DFT results

compound & symmetry & functional & remark & formation energy [eV per atom] \\
\hline
Al2GeO5 & Cmcm, #63 & r²SCAN+D3(BJ) & - & -2.74 \\
cubic antiperovskite Mg3NSb & - & r²SCAN+SOC & - & -0.75 \\
TiMoN & P4/nmm, #129 & optB88-vdW & - & -1.23 \\
V6NiPt & Pm-3, #200 & HSE06 & - & -0.32 \\
Zr4TiNbN6 & P3m1, #156 & HSE06 & doubtful: it includes the strain energy of another functional's geometry & -1.68 \\
ordered Zr0.5Ti2.5GaN & Amm2, #38 & PET-MAD-S 1.6 (machine-learned potential) & - & -1.17 \\
CuHg2InTe4 & Cm & HSE06 & - & -0.34 \\
Y2AuZn & Pm, #6 & r²SCAN+SOC & doubtful: it includes the strain energy of another functional's geometry & -0.70 \\
CaPbTe2 & P4/mmm, #123 & PBEsol & - & -1.01 \\
Mn2Bi & P4/nmm, #129 & PBEsol & not the ground state; doubtful: two programs disagree under PBEsol & 0.41 \\
Au2SiS3 & Cc, #9 & vdW-DF3-opt1 & - & -0.31 \\
Sr2Ca2Mg2P2BiSb & Cm & AM05 & doubtful: it includes the strain energy of another functional's geometry & -0.94 \\
ordered Hg2Se0.5S0.5Po & I-4, #82 & PBEsol & - & -0.09 \\
D03 Mg3Y & Fm-3m & vdW-DF & - & -0.09 \\
TaVAu6 & Cmmm, #65 & AM05 & doubtful: it includes the strain energy of another functional's geometry & 0.02 \\
Ni4CuAl3 & P4/mmm, #123 & optB86b-vdW & - & -0.51 \\
VAu & Pmma, #51 & HSE06 & - & 0.06 \\
La2RhGa & P4/mmm & TM & - & -0.55 \\
Li2CaZnSb2 & P-4m2, #115 & PBEsol & - & -0.51 \\
MgZn5S3Se3 & P3m1, #156 & HSE06 & - & -1.01 \\
trilithium niobate (Li3NbO4) & C2/m, #12 & RPA@r²SCAN & - & -2.53 \\
CuAl3As2Se2 & P-4m2, #115 & r2SCAN & - & -0.69 \\
LaAu4Sn & P6/mmm, #191 & r2SCAN & - & -0.50 \\
La2Ru3Mn & R-3m, #166 & PBEsol & - & -0.06 \\
In2BiSbO8 & Immm, #71 & LDA & - & -1.68 \\
Ni2Sn & Fd-3m, #227 & HSE06 & - & 0.04 \\
Sc2Au2CdCu & I4/mmm, #139 & r²SCAN+SOC & - & -0.58 \\
PbMgSnSe3 & Imm2 & HSE06 & - & -0.76 \\
gallium antimonate (GaSbO4) & F-43m, #216 & TM & - & -1.28 \\
LaIrSiN & P4/nmm, #129 & HSE06 & - & -1.39 \\
ordered AlP0.4Sb0.2As0.4 & C2, #5 & r2SCAN & - & -0.58 \\
Mg3Ir2RhGa3 & P-62m, #189 & LDA & - & -0.50 \\